Calculated properties

At the HSE06 on r2SCAN geometries level, a Ga atom (bonded to 4 O; 3.97 Å from the defect) at an O vacancy (charge 0; the missing O was bonded to 1 Ga and 2 Zn; nearest metals Ga at 1.4 Å, Zn at 1.6 Å, Zn at 2.4 Å, Zn at 3.2 Å and In at 3.5 Å) in amorphous InGaZnO4 of low density (5.24 g/cm³) (remark: such values missed their lab check; a learned potential made the glass) shows a ⁷¹Ga quadrupole coupling C_Q (eQV_zz/h) of 25.8 MHz.